First-principles data

formula & system & theory & Ti–O(leaving group) Wiberg bond index & IAO-derived charge of the titanium center [e] & IAO-derived partial atomic charge on the O being displaced [e] & Wiberg index of the developing Ti···F bond \\
\hline
the first transition state in the aqueous cleavage of the Ti-O bond of Ti(OH)3-OTi(OH)3 (a cluster model of TiO2) by F⁻ & 6 further explicit waters, etchant at 1 mol/L, a path on which the metal first binds the new group; at this point: Ti-F forms & ωB97M-V/SMD//B3LYP-D4 & 1.06 & 1.48 & -0.77 & 0.07 \\